Computed values

Q: What does rev-vdW-DF2 give for the decomposition of surface-bound MoOF3 to surface-bound MoF3 and oxygen adatom on Mo(321)?
A: The length of the breaking Mo-O bond in the transition state is 2.75 Å, the magnitude of the imaginary vibrational wavenumber at the saddle point, slab kept rigid is 124 cm⁻¹, the q_ads(TS), net Bader charge is -2.02 e and the zero-point vibrational energy correction to the forward reaction barrier is -0.02 eV.

Task: estimate the rev-vdW-DF2 result for the reaction MoO(OH)* + H* → MoO* + H2O* on Mo/Si-terminated tetragonal MoSi2(110) (remark: the saddle is only one stage's, and another may be higher; DFT didn't follow the whole path).
Answer: length of the breaking Mo-O bond in the transition state 2.92 Å, dTS(O-H), forming bond 0.98 Å, magnitude of the imaginary vibrational wavenumber at the saddle point, slab kept rigid 119 cm⁻¹, q_ads(TS), net Bader charge -0.46 e and zero-point vibrational energy correction to the forward reaction barrier 0.12 eV

Task: estimate the rev-vdW-DF2 result for the reaction MoO(OH)Cl2* → MoOCl2* + OH* on Mo/N-terminated β-Mo2N(001).
Answer: length of the breaking Mo-O bond in the transition state 3.17 Å, magnitude of the imaginary vibrational wavenumber at the saddle point, slab kept rigid 149 cm⁻¹, q_ads(TS), net Bader charge -1.52 e and zero-point vibrational energy correction to the forward reaction barrier -0.05 eV

Q: What does rev-vdW-DF2 give for the reaction Mo(OH)* + H* → Mo* + H2O* on Si-terminated Mo3Si(110) (remark: the saddle is only one stage's, and another may be higher; DFT didn't follow the whole path)?
A: The length of the breaking Mo-O bond in the transition state is 2.10 Å, the dTS(O-H), forming bond is 1.37 Å, the magnitude of the imaginary vibrational wavenumber at the saddle point, slab kept rigid is 1179 cm⁻¹, the q_ads(TS), net Bader charge is 0.04 e and the zero-point vibrational energy correction to the forward reaction barrier is -0.04 eV.